transition-state theory on ωB97M-V//r2SCAN+rVV10 gives the reaction tBuCOOH → O2CtBu* + H* (by O-H scission, opening one of the surface's Si-O bonds; tBuCOOH = pivalic acid) on amorphous SiO2 surface bearing 4.1 OH groups per nm² (1.45 nm² cell, gas at 10 Pa) (remark: r2SCAN+rVV10 missed its lab check on sticking probabilities; one patch of a glass that a learned potential made; the product can fall back, so it assumes a further step that takes 1 s; the slab has a lower form; with estimated vibrations) a log10 of the net turnover frequency in s⁻¹ at 150 °C, neglecting competing reactions of -5.2, a log10 of the net turnover frequency in s⁻¹ at 250 °C, neglecting competing reactions of -6.9, a log10 of the net turnover frequency in s⁻¹ at 350 °C, neglecting competing reactions of -8.2 and a log10 of the net turnover frequency in s⁻¹ at 450 °C, neglecting competing reactions of -9.1.